First-principles data

α-cristobalite SiO2(101) with 4.9 single silanols per nm², reaction O-Ni(C5H5)* + N2H4 → O-Ni(NHNH2)* + CpH (co-reactant's ligand exchange; following O-H* + NiCp2 → O-Ni(C5H5)* + CpH; the grafted Ni is bonded to one O of the surface), 1.63 nm² cell
functional: r²SCAN+rVV10
remark: this method missed its lab check on barriers
activation energy with respect to the adsorbed reactant: 1.60 eV
apparent barrier referenced to separated reactants: 0.34 eV
ΔE‡_rev (adsorbed products): 0.09 eV
overall energy barrier including desorption (largest rise from any state to a later one): 1.77 eV